Computed values

The initial uptake of bis(ethylcyclopentadienyl)ruthenium with no inhibitor on bare Ru(0001) versus hydroxylated monoclinic HfO2(-111), with 2.3 terminal OH and 2.3 bridging OH per nm² (precursor supplied at 10 Pa) was studied in transition-state theory on rev-vdW-DF2//r²SCAN+rVV10 (no better than guessing on published processes) (remark: this method missed its lab check on sticking probabilities; first steps on ideal surfaces, not a film's selectivity; this approach missed its lab check on selectivity; uptake on Ru(0001) may be too high; uptake on crystalline HfO2 may be too high), where its log10 of the uptake rate on Ru(0001) over that on crystalline HfO2 (150 °C) equals 19.3, its log10 of the uptake rate on Ru(0001) over that on crystalline HfO2 (250 °C) equals 15.7 and its log10 of the uptake rate on Ru(0001) over that on crystalline HfO2 (350 °C) equals 13.9.